Os<sub>2</sub>YSi<sub>2</sub> in I4/mmm was studied in r2SCAN, where its cell volume per atom equals 16.7 Å³/atom.
AlGa<sub>15</sub>Te<sub>8</sub>Se<sub>32</sub> in I-4 was studied in HSEsol, where its cell volume per atom equals 25.7 Å³/atom.